According to PBEsol on HSE06 geometries, Cu replacing B in cubic BN (F-43m, No. 216) (charge -1, spin 1/2, about Cs symmetry, nucleus: N with 3 B at 1.49 to 1.51 Å and 1 Cu at 1.81 Å, 1.81 Å from the atom with the most spin) has an isotropic ¹⁴N hyperfine coupling a of 4.60 MHz, an axial ¹⁴N hyperfine coupling b (A∥ = a + 2b) of 6.20 MHz, a quadrupole coupling eQVzz/h of ¹⁴N of -1.38 MHz and a net spin on the atom (in its Voronoi cell) of 0.102 electrons.

At the r2SCAN on HSE06 geometries level, Mg on Al's site next to interstitial H in wurtzite AlN (P63mc) (charge -1, spin 1/2, about Cs symmetry, nucleus: N with 4 Al at 1.89 to 1.92 Å, 2.32 Å from the atom with the most spin) (remark: this charge is never the stable one; in a test radical the isotropic part was over 25% off the all-electron value) shows an isotropic ¹⁴N hyperfine coupling a of 10.0 MHz and an axial ¹⁴N hyperfine coupling b (A∥ = a + 2b) of 3.06 MHz.

According to DD-PBE0 on HSE06 geometries, Fe on Ga's site next to P on N's site in wurtzite GaN (P63mc) (charge +1, spin 2, about C3v symmetry, nucleus: N with 1 Fe at 1.91 Å and 3 Ga at 1.96 to 1.98 Å, 1.91 Å from the atom with the most spin, mean of 3 alike) (remark: may be spin-contaminated) has an isotropic ¹⁴N hyperfine coupling a of 3.85 MHz, an axial ¹⁴N hyperfine coupling b (A∥ = a + 2b) of 0.85 MHz, a quadrupole coupling eQVzz/h of ¹⁴N of 0.64 MHz and a net spin on the atom (in its Voronoi cell) of 0.141 electrons.